Simulation summary

crystal; space group; system; functional; remark; result
W(110) (clean surface); -; "reaction AlMe3 → AlMe2* + Me* (AlMe3 = trimethylaluminium) at a full inhibitor layer of acetic acid (bound by AcOH → C2H3O2* + ½ H2; 7.4 per nm²), less one molecule per cell,, lateral cell area: 1.48 nm²"; r2SCAN+rVV10; "not checked against measurements; from a constrained structure, not a true saddle; the inhibitors move aside, over an unknown barrier; the true top may be higher"; "TS energy relative to separated reactants 0.98 eV; energy barrier with respect to the adsorbed state 1.42 eV"
isolated Al⁰–Rb⁰ atom pair; -; screened-to-unscreened ratio of the internuclear potential, for the lowest state found; scalar-relativistic r2SCAN; not checked against measurements; "screening function of the repulsive pair potential at 1.8 Å 0.00165; screening function of the repulsive pair potential at 2 Å 0.000945; screening function of the repulsive pair potential at 2.2 Å 0.000500; screening function of the repulsive pair potential at 2.4 Å 0.000207; screening function of the repulsive pair potential at 2.6 Å 1.4e-05; screening function of the repulsive pair potential at 2.8 Å -0.000106"
hydroxylated α-Al2O3(0001) slab with 15.3 bridging OH per nm² of surface; -; ordered monolayer of the aminosilane C6H17NSi (O-H* + R-SiMe2(NMe2) → O-SiMe2R* + HNMe2, R = ethyl), 2.56 molecules/nm², 2 per cell; rev-vdW-DF2; this kind of calculation missed its lab check; SAM thickness (uncoated surface's top atom to molecules' top atom, H atoms excluded) 4.2 Å
Cu; Fm-3m; self-supporting film (orientation (111), thickness 0.62 nm), thickness: 3 atomic layers, top-side adsorbate: ordered O at 9 atoms/nm², temperature: 300 K, transport direction: [1-21]; RPBE on rescaled r2SCAN geometries; "not checked against measurements; functionals differ widely on its moments"; "Sharvin conductance per unit width with E_F shifted by -0.2 eV 5.70 G₀/nm; Sharvin conductance per unit width with E_F shifted by -0.1 eV 6.68 G₀/nm; Sharvin conductance per unit width with E_F shifted by +0.1 eV 6.65 G₀/nm; Sharvin conductance per unit width with E_F shifted by +0.2 eV 6.70 G₀/nm"
polar o-phase (Pca21) HfO2 (001) film with 6 layers of metal ions and vacuum on both sides; -; polar along c, each face carrying 1 H2O per 26 Å² cell, with 1 H⁺ fewer on the positive face and 1 more on the negative face; r2SCAN+rVV10; not checked against measurements; "average M–O_2c bond length on the positive polar face 1.99 Å; average Bader charge on O atoms bonded to 2 cations at the positively polarized surface -1.28 e; average M–O_4c bond length on the positive polar face 2.20 Å; average Bader charge on O atoms bonded to 4 cations at the positively polarized surface -1.36 e; avg. OH–cation bond length (CN 2, positive polar face) 2.23 Å; mean net charge from Bader analysis of OH with 2 cation neighbours on the polarisation's positive face -0.70 e"
the gas-phase reaction GeEt4 + NH3 → GeEt3(NH2) + C2H6; -; -; ωB97M-V//PBE0-D3(BJ); not checked against measurements; "ΔH_rxn at 298 K -23.5 kJ/mol; Gibbs free energy of reaction at 298 K and 1 bar -30 kJ/mol; Gibbs free energy of reaction at 500 K and 1 bar -36 kJ/mol; Gibbs free energy of reaction at 700 K and 1 bar -42 kJ/mol"
layered hexagonal (held flat) Al0.67Sc0.33N with Hf on 6.25% of the cation sites and compensating vacancies on 2.08% of the cation sites; -; stress-free, one quasi-random Al28Sc16Hf3N48 cell; r2SCAN+rVV10; not checked against measurements; total energy relative to the wurtzite structure 48.8 meV per formula unit
dissociation of Al(CH3CH(CH2)CH3)3Br* into Al(CH3CH(CH2)CH3)2Br* and CH3CH(CH2)CH3* on Al-terminated Al3Ti(110); -; -; rev-vdW-DF2; this method puts whole depositions too far uphill; reaction energy with each species adsorbed separately -0.30 eV
(11-24) twin boundary in WC-type WC; -; -; PBEsol + Landauer transport; "the same calculation in r2SCAN missed its lab check on pure metals' clean boundaries; a lower structure may exist"; "RA 7.44 fΩ m²; mean electron reflection probability 67.6 %; G/A (Landauer) 0.09092 ×10¹⁵ S/m²"
gaseous Mo(OH)4; -; name: tetrahydroxomolybdenum; ωB97M-V//ωB97X-D3(BJ); -; energy of the relaxed cation relative to the cation at the neutral geometry -0.96 eV
MoSi2; I4/mmm; stacking fault with (110) as the fault plane, 1/4[1-11] shift, stretched by 3% perpendicular to the fault, work against the constant load included; PBEsol on r2SCAN geometries; the same calculation in r2SCAN missed its lab check; planar fault energy 366 mJ/m²
rutile TiO2 codoped with 1 Pb_Ti and 2 F_O per 8 f.u.; -; lowest-energy configuration found, relaxed at zero stress, space group Imm2, ideal rutile axes a ≤ b, single domain, clamped, 0 K; r2SCAN+rVV10 with PBEsol's Born charges and ε∞; "this method missed its lab check; undoped rutile TiO2 comes out much too soft"; "b-axis large-signal dielectric constant κ for a ±1 MV/cm field swing 34.3; induced polarisation along the b axis at 1 MV/cm, in the stiffer sense 2.94 μC/cm²; volumetric capacitive energy density at 1 MV cm⁻¹ along b, for the field sign giving the smaller induced polarization 1.46 J/cm³; P_ind along b at 1 MV/cm (softer field polarity) 2.96 μC/cm²; stored energy density at 1 MV/cm along the b axis for the softer field polarity 1.48 J/cm³"
HN(CH3)2 adsorbed on Si-terminated Mo3Si(110); -; -; optB88-vdW//rev-vdW-DF2; the same calculation in rev-vdW-DF2 missed its lab check; "energy of adsorption (negative = exothermic) -1.26 eV; formation energy referenced to gas-phase CH4, NH3 and H2 0.62 eV"
isolated Si⁰–Cl⁰ atom pair; -; screened-to-unscreened ratio of the internuclear potential, for the lowest state found; scalar-relativistic r2SCAN; not checked against measurements; "screening function of the repulsive pair potential at 0.125 Å 0.434; screening function of the repulsive pair potential at 0.15 Å 0.381; screening function of the repulsive pair potential at 0.2 Å 0.294; screening function of the repulsive pair potential at 0.25 Å 0.231; screening function of the repulsive pair potential at 0.3 Å 0.187; screening function of the repulsive pair potential at 0.35 Å 0.158"
Hf3AlN; Cmcm; r2SCAN structure, axes a < c < b; r2SCAN + Boltzmann transport with a constant mean free path; "this method missed its lab check; so anisotropic that a polycrystal's value can lie far from the mean"; "ordinary Hall effect (OHE) coefficient in a weak a-axis magnetic field at 295 K (negative for electrons) 14.6 ×10⁻¹⁰ m³/C; ordinary Hall coefficient for B ∥ b and ω_cτ ≪ 1 at 295 K (R_H < 0 for electrons) 0.964 ×10⁻¹⁰ m³/C; low-field ordinary Hall coeff. (295 K, B ∥ c, n-type negative) -1.91 ×10⁻¹⁰ m³/C; ordinary R_H at 295 K (low-field limit, directional average, negative if electron-like) 4.53 ×10⁻¹⁰ m³/C"
polar orthorhombic (Pca21) HfO2 with Gd on 12.5% of the cation sites and compensating vacancies on 3.12% of the O sites; -; stress-free, one quasi-random Hf28Gd4O62 cell; DFT (PBEsol); not checked against measurements; ⟨ε_∞⟩ 5.01
amorphous InGaZnO4 of low density (5.53 g/cm³); -; "O atom (bonded to 1 In, 1 Ga and 1 Zn; 2.67 Å from the defect) at an O vacancy holding one H (charge +1; as H on metal; the missing O was bonded to 1 In, 2 Ga and 1 Zn; nearest metals Ga at 1.7 Å, In at 2.5 Å, Ga at 2.6 Å, Zn at 2.7 Å and Ga at 3.4 Å)"; r2SCAN meta-GGA; "such values missed their lab check; a learned potential made the glass"; "C_Q(¹⁷O) 5.10 MHz; quadrupolar asymmetry 0.28"
diamond cubic Si; Fd-3m; substitutional Ag dopant, charge 0, spin 1/2, about Cs symmetry, nucleus: Ag with 4 Si at 2.45 to 2.48 Å, part of the defect, 2.47 Å from the atom with the most spin; r2SCAN on HSE06 geometries; "transition-metal guests' couplings missed their lab check; not the lowest state that a search found; not HSE06's ground state; may be spin-contaminated; sensitive to the k-mesh; rough, as it's sensitive to the k-mesh"; axial component b of the ¹⁰⁷Ag hyperfine tensor (A_∥ = A_iso + 2b) 31.7 MHz
Al at the Σ11 (113)[1-10] symmetric tilt grain boundary in bcc Mo; -; substituting for Mo, 1.01 solute atoms per nm²; LAK + Landauer transport; "the same calculation in r2SCAN missed its lab check on pure metals' clean boundaries; may not be converged"; "excess specific resistance relative to the clean boundary 0.022 fΩ m²; RA 0.932 fΩ m²; mean electron reflection probability 52.3 %; G/A (Landauer) 0.5608 ×10¹⁵ S/m²"
gaseous B(vinyl); -; name: vinylboron; binary-encounter-Bethe (BEB) theory on Hartree-Fock orbitals with an ωB97M-V threshold; not checked against measurements; "total ionization cross section at an incident electron energy of 10 eV 0.299 Å²; total ionization cross section at an incident electron energy of 12 eV 0.803 Å²; total ionization cross section at an incident electron energy of 15 eV 1.68 Å²; total ionization cross section at an incident electron energy of 20 eV 3.13 Å²; total ionization cross section at an incident electron energy of 30 eV 5.20 Å²; total ionization cross section at an incident electron energy of 50 eV 6.78 Å²"
hydroxylated (-111) surface of monoclinic ZrO2, with 4.5 bridging OH groups per nm²; -; reaction O-H* + HfCpCl3 → O-HfCl3* + CpH (HfCpCl3 = trichloro(cyclopentadienyl)hafnium), 1.33 nm² slab cell, gas phase at 10 Pa; transition-state theory on r2SCAN+rVV10; "this method missed its lab check on sticking probabilities; a higher saddle may lie on the way; includes a rearrangement of the surface"; "base-10 logarithm of the per-site net rate in s⁻¹ at 150 °C, assuming no competing reactions 2.0; base-10 logarithm of the per-site net rate in s⁻¹ at 250 °C, assuming no competing reactions 3.9; base-10 logarithm of the per-site net rate in s⁻¹ at 350 °C, assuming no competing reactions 4.0; base-10 logarithm of the per-site net rate in s⁻¹ at 450 °C, assuming no competing reactions 4.0"
Ru(0001) slab with an ordered (2×2) overlayer of O adatoms in threefold hcp positions (¼ monolayer); -; "C atom (bonded to 2 H, C and Al; one of 3 alike) of intact adsorbed AlEt3, at a coverage of 0.99/nm²"; r2SCAN ΔSCF on r2SCAN+rVV10 geometries; not checked against measurements; "core-level C 1s binding-energy shift (relative to C bonded to 2 H, C and Al in gaseous AlEt3, after adding the adsorbate-free surface's work function) -1.31 eV; initial-state part of the C 1s shift (relative to C bonded to 2 H, C and Al in gaseous AlEt3, after adding the adsorbate-free surface's work function) 0.55 eV; final-state (screening) part of the C 1s shift (relative to C bonded to 2 H, C and Al in gaseous AlEt3, after adding the adsorbate-free surface's work function) -1.86 eV"
O vacancy near an interface of the HfO2/SiO2/Si(001) stack; -; lower Si(001) face, interface 4 with a-SiO2, site 2.2 Å into the SiO2, bonded to 2 Si; r2SCAN meta-GGA; "one site in one model; shallow levels aren't counted"; stable charge state throughout the Si band gap 0.00 e
SiC; P6_3mc; 4H phase, compressed in the [2-1-10] direction, lateral and shear stresses relaxed; r2SCAN meta-GGA; past the first instability in r2SCAN; "transverse strain along [0001] at 18% compressive strain 1.0 %; transverse strain along [0001] at 20% compressive strain 1.8 %; transverse strain along [0001] at 21% compressive strain 2.3 %; transverse strain along [0001] at 22% compressive strain 3.5 %"
oxidative attack of ClO⁻ on the Si–Si bond of the Si(SiH3)F2–SiH3 cluster model of Si in water; -; 3 extra explicit H2O, [etchant] = 1 M, multistep oxidation pathway; B3LYP-D4/C-PCM; "this method missed its lab check; rough, as its top isn't a saddle"; rise in G at 25 °C evaluated between the same two points as the ωB97M-V barrier 33.1 kJ/mol
hexagonal La2O3; P-3m1; Mn on La's site, net spin 4 μB at charge 0 and 5 μB at charge -1; r2SCAN meta-GGA; "the host also self-traps holes; such energies were too low in their lab check"; E_em for hole capture at q = -1 (vertical, if radiative) 0.33 eV
the gas-phase reaction Hf(NHEt)(NMe2)3 → HfH(NMe2)3 + HN=CHMe; -; -; r2SCAN-D4//PBE0-D3(BJ); "not checked against measurements; the saddle lies below the separated products"; ΔH^‡(298 K), single step 154.3 kJ/mol
Rh; Fm-3m; substitutional Nb on the Rh site at the maximum of the generalized stacking fault energy (GSFE) curve for 1/6[11-2] slip on the (111) plane; RPBE on r2SCAN geometries; not checked against measurements; "E_seg at the site nearest the fault plane, negative for binding -0.001 eV; minimum segregation energy among sites near the fault, negative if attractive -0.135 eV"
B-substituted wurtzite AlN (16.7% cation-site substitution); -; (0001)-oriented film at +1% biaxial strain, single Al40B8N48 special quasirandom structure; r2SCAN+rVV10; -; "ECN of Al 4.0; d_mean(Al), bond length 1.886 Å; ECN of B 3.9; d_mean(B), bond length 1.656 Å; ECN of N 3.7; d_mean(N), bond length 1.823 Å"
LiNbO3-type TaLiO3; -; Ge substituting for Ta, Δμ_i = 0 for all elements, relative to the elemental phases; r2SCAN with HSE06 band edges; not checked against measurements; "formation energy (E_F = E_g/2) 5.83 eV; stable charge state q at midgap E_F -1 e"
a-In-Ga-O (cation ratio In:Ga = 3:1); -; "O atom (bonded to 2 In and 1 Ga; 3.82 Å from the defect) at interstitial H (charge -1; as a hydroxyl; nearest metals In at 2.5 Å, In at 2.7 Å, In at 2.7 Å, In at 2.7 Å and In at 2.8 Å)"; r2SCAN meta-GGA; "not checked against measurements; a learned potential made the glass; it may ionize in a larger cell; metals trap two of the electrons, and in HSE06 such forms are almost never as stable as charge +1; without the cell's charged background, about 0.2 eV higher per unit of positive charge; with the core hole its sign may differ"; "initial-state oxygen 1s core-electron binding energy minus its mean value in the film without defects -0.08 eV; initial-state chemical shift of the O 1s XPS binding energy from the same atom's defect-free value -0.01 eV"
sinoite (Si2N2O); -; Sb substituting for Si, charge 0, spin 1/2, about C1 symmetry, nucleus: N with 2 Si at 1.71 to 1.72 Å and 1 Sb at 2.02 Å, 2.02 Å from the atom with the most spin; DD-PBE0 on HSE06 geometries; -; "isotropic hyperfine parameter A_iso of ¹⁴N 6.94 MHz; ¹⁴N anisotropic hyperfine constant b (A∥ = a + 2b) 1.01 MHz; ¹⁴N NQCC -2.87 MHz; Voronoi spin population of the atom 0.016 electrons"